Computed values

crystal & space group & method & result \\
\hline
MgAg₄Zn₃ & P4/mmm & DFT-r2SCAN & Ag-4d N(E_F) per eV per Ag atom 0.032; Zn-3d N(E_F) per eV per Zn atom 0.004 \\
Dy₂Cu₁₂Ga₅ & R3̄m & DFT-r2SCAN & interband part of Im ε(ω) at a photon energy of 3 eV 11; interband part of Im ε(ω) at a photon energy of 5 eV 6.9 \\
YGaO₃ & C2/c & DFT-r2SCAN & heat of formation -3.0 eV atom⁻¹ \\
La4CoPt3 & Pmm2 & DFT-r2SCAN & V/N 25 Å^3/atom \\
Ta5Nb4Mo & P4/mmm & DFT-r2SCAN & heat of formation 0.0 eV atom⁻¹ \\
SrAgBiSe₃ & P2₁/m & r2SCAN+rVV10 & heat of formation -1.0 eV atom⁻¹ \\
C₁₆H₁₄N₄O₆ & C2/c & r2SCAN+rVV10 & heat of formation -0.3 eV atom⁻¹ \\
CsYCoS₃ & Cmcm & r2SCAN+rVV10 & m_h* (∥ c) 0.76 m_e; effective mass of holes in the a direction 1.6 m_e \\
BiScS3 & R3c & DFT-r2SCAN & Pugh's ratio B/G 2.39; longitudinal wave speed c_L 4.50 km s⁻¹; transverse sound velocity 2.33 km s⁻¹; average sound velocity 2.61 km s⁻¹; T_Debye 269 K; amorphous limit of the lattice thermal conductivity 0.61 W m⁻¹ K⁻¹ \\
La₂Au₃Sn₆ & Cmcm & DFT-r2SCAN & plasma frequency 2.70 eV; Fermi velocity v_F (rms) 4.30 ×10⁵ m/s; product of electrical resistivity ρ and carrier mean free path λ 31.9 ×10⁻¹⁶ Ω m²; minimum plasma frequency 2.61 eV; highest plasma frequency ω_p in any direction 2.79 eV; product of bulk resistivity and mean free path (ρ_0λ) along the optimal axis 29.8 ×10⁻¹⁶ Ω m² \\
Hg2GeO4 & Fddd & DFT-r2SCAN & rigidity modulus 21.3 GPa; elastic modulus (E) 57.9 GPa; Poisson's coefficient ν 0.36; ρ 8.60 g/cc; modulus of hydrostatic compression 42.7 GPa; A_U 5.4 \\
PdIrVS₄ & Imma & DFT-r2SCAN & μ_Pd -0.10 Bohr magnetons; μ_Ir 0.12 Bohr magnetons; μ_V 1.58 Bohr magnetons \\